Within transition-state theory on HSE06-D3(BJ)//r2SCAN+rVV10, PCl3 adsorbed on SiOCH model surface of methylated a-SiO2 (2.8 Si-CH3/nm², 1.4 OH/nm²) (1.45 nm² cell, gas at 10 Pa) (remark: not checked against measurements; one patch of a glass that a learned potential made; the slab may have a lower form) is found to have a lg θeq for molecular adsorption at 250 °C, with no reactions considered of -6.6.